r2SCAN meta-GGA run on CoPd5Si2 in Pmc21, #26 finished: mean atomic volume = 14.1 Å³ per atom
r2SCAN+rVV10 run on MgAg4 in P21/m, #11 finished: mean atomic volume = 17.1 Å³ per atom